DFT results

| crystal | space group | case | theory | remark | result | measured |
|---|---|---|---|---|---|---|
| monoclinic Ti₃CrCN₃ (010) | Cm, #8 | 4.5-Å-thick slab | DFT-r2SCAN | doubtful | vacuum work function 3.76 eV | - |
| Ru | - | film, in (0001) orientation,, film thickness ~8 Å | vdW-DF-cx | - | average DOS within approximately ±0.2 eV of the Fermi level 1.206 states/eV per atom | - |
| zinc-blende ZnS | F-43m | - | DFT-HSE06 | - | computed energy gap 3.19 eV | band gap = 3.6 eV (sphalerite, at Γ) |
| orthorhombic ordered Ba₀.₅Ca₀.₅AuSi | Pmm2, #25 | Va_Ca⁰, calculated in a cell of 24 atoms | DFT-PBEsol | - | average DOS within approximately ±0.4 eV of the Fermi level 0.530 states/eV per atom | - |